Simulation summary

monoclinic O11 Sb1 Sc1 Ti4 (Cm) by SevenNet-0+D3(BJ) (machine-learned potential) (remark: doubtful: the cell and its end members may not have kept one structure) -> ΔH_mix relative to Sc2Ti4O11 (C2/m) and Sb2Ti4O11 (C2/m) 10.03 meV per atom